DFT results

Zr3N2 (Immm, No. 71)
functional: HSE
computed band gap: 0.00 eV

CdGeTeO6 (P312, No. 149), F at the O position, 1/18 substitution
functional: HSE
remark: doubtful: it includes the strain energy of another functional's geometry
substitution energy: 0.51 eV

NiAl5Ca4O13 (P1, No. 1), pair in the close arrangement
functional: r²SCAN
computed widest gap near the Fermi level: 1.593 eV
computed gap between filled and empty levels: 1.593 eV

WTaN (P31m, No. 157), (10-10) slab, film 18.0 angstroms in thickness
functional: HSE
density of states within about 0.2 eV of the Fermi level: 0.393 states/eV per atom

Ga4ZrSc (Imm2, No. 44), (010) slab, film 13.1 angstroms in thickness
functional: HSE12
density of states within about 0.2 eV of the Fermi level: 0.363 states/eV per atom

Zr2Hf (P6/mmm, No. 191), (10-10) slab, film 4.3 angstroms in thickness
functional: HSE
remark: doubtful: it includes the strain energy of another functional's geometry
surface energy: 2.07 J/m2

PtNb2Si2 (C2/m, No. 12), neutral Pt monovacancy, periodic cell with 30 atoms
functional: r²SCAN
remark: doubtful: the average over energy may be far from the value at the Fermi level itself, and can even change the other way
density of states within about 0.4 eV of the Fermi level: 0.379 states/eV per atom

InCuPdTi (F-43m, No. 216)
functional: GGA-PBEsol
elastic constant C44: 81.44 GPa
Poisson's ratio (Hill average): 0.388

Hf3S3Se2Te (P3m1, No. 156), Br at the Te position, 1/4 substitution
functional: r2SCAN+D3(BJ)
density of states within about 0.4 eV of the Fermi level: 0.236 states/eV per atom

PdBa2PH (P21/m, No. 11)
functional: r²SCAN
mean electron effective mass: 0.64 m_e

NbTa5Hf2C8 (R3m, No. 160), Zr at the Hf position (site 2 of 2), with 25% zirconium
functional: r2SCAN+SOC
density of states within about 0.4 eV of the Fermi level: 0.274 states/eV per atom

Cr3As (Pm-3n, No. 223), neutral interstitial H, 32-atom supercell, elemental reference states
functional: rev-vdW-DF2
remark: doubtful: it includes the strain energy of another functional's geometry
formation energy: 0.97 eV

PtSrGe (P213, No. 198), (001) slab, film 13.2 angstroms in thickness
functional: HISS
density of states within about 0.2 eV of the Fermi level: 0.261 states/eV per atom

CrMo4Ta3 (P4/mmm, No. 123), (110) slab, film 4.5 angstroms in thickness
functional: HSEsol
computed band gap: 0.00 eV

Au4Pd3Sc2 (C2/m, No. 12)
functional: PET-OMAD-S (machine-learned potential)
formation energy: -0.71 eV/atom

HfSbS4 (C2/m, No. 12), 2D sheet, number of layers: 1
functional: rev-vdW-DF2
density of states within about 0.2 eV of the Fermi level: 0.321 states/eV per atom